Simulation summary

r2SCAN+rVV10+SOC predicts that a neutral P vacancy defect (VP) (next to 2 B) in Ga3BNP3 in Amm2 (32-site supercell, all Δμ = 0 relative to the elemental phases) (remark: doubtful: it includes the strain energy of another functional's geometry) has an E_f of 3.98 eV.
SOGGA gives the (10-10) surface of Zr3Pt2AuAl3 in P-62m (5.9 Å film) an E_surf of 2.29 J m-2.
TASK predicts that ordered NaCl0.8Br0.2 (010) in C2/m (film 8.0 angstroms in thickness) (remark: doubtful: the result may have an error that comes from the set-up or the analysis) has a theoretical band-gap energy of 6.52 eV.
MACE-MPA-0 (machine-learned potential) gives NaFeGe2O6 (001) in C2/c (film 7.9 angstroms in thickness) (remark: not the ground state) an E_surf of 0.95 J m-2.
DFT-PBEsol predicts that FeIr3AgRh11 in P4/mmm has a D(E) averaged from about 0.4 eV below to about 0.4 eV above EF of 1.214 states/eV per atom, a DOS spin polarization near EF of -1.70 % and a largest local spin magnetic moment μ_spin of 3.082 μB.
DFT-HSE06 predicts that Ba2Ti5O9 in P4/mmm has a D(E) averaged from about 0.4 eV below to about 0.4 eV above EF of 0.244 states/eV per atom.
OFR2 gives Ca3Ir2B in C2/c a D(E) averaged from about 0.4 eV below to about 0.4 eV above EF of 0.453 states/eV per atom.
TASK gives Rb2UO4 (100) in I4/mmm (film 10.8 angstroms in thickness) a theoretical band-gap energy of 1.09 eV.
WC predicts that the (11-20) surface of Pb4SnS4Te in R3m (4.2 Å film) has an ionisation energy of 4.58 eV.
PET-OMAD-S (machine-learned potential) predicts that neutral Zn on the Sn site (ZnSn) in Zn2SnSe4 in P-42m (28-site supercell, all Δμ = 0 relative to the elemental phases) has an E_f of 1.18 eV.
DFT-r2SCAN gives a neutral H interstitial (H_{i}) in Ca3Ga5 in P21/m (in the gallium-rich limit, using a cell of 32 atoms) an E_f of -0.15 eV.
DFT-PBEsol gives neutral S on the Sn site (SSn) in PbSnS2 in P-1 (32-site supercell, all Δμ = 0 relative to the elemental phases) (remark: doubtful) an E_f of 1.45 eV.
DFT-PBEsol gives a slab cut parallel to the (110) plane of TiNbO4 (~7 Å slab cut parallel to {100} of the tetragonal parent structure, with S occupying the outermost O sites) a vacuum work function of 5.62 eV.
HSE12 predicts that the (001) surface of La2Ni3Si2 in C2/m (17.8 Å film) has a vacuum work function of 3.56 eV.
DFT-HSE06 gives Sc5ZrN6 (010) in C2/m (film 4.8 angstroms in thickness) a theoretical band-gap energy of 0.00 eV.
DFT-r2SCAN predicts that Co4Pt5Ni in P4/mmm has a D(E) averaged from about 0.2 eV below to about 0.2 eV above EF of 0.845 states/eV per atom, a DOS spin polarization near EF of -64.13 % and a largest local spin magnetic moment μ_spin of 2.182 μB.